Computed values

formula; case; theory; average Mg-O bond distance [Å]; average Mg-N bond distance [Å]; nearest O–H distance between neighboring molecules [Å]; nearest C–H distance between neighboring molecules [Å]; nearest O–N distance between neighboring molecules [Å]; nearest Mg–N distance between neighboring molecules [Å]
solid Mg(thd)2(en); molecular crystal, sp. gr. P-1, Z_prim = 4, one ordered configuration of the disordered crystal; rev-vdW-DF2; 2.049; 2.227; 1.90; 2.65; 2.86; 3.65